Computed values

| formula | symmetry | theory | remark | mixing enthalpy with respect to Pnma Sc2O3 and Pnma In2O3 [meV atom⁻¹] |
|---|---|---|---|---|
| monoclinic scandium indium oxide (Sc7InO12) | Pm | vdW-DF2 | doubtful: the cell and its end members may not have kept one structure | 9.569 |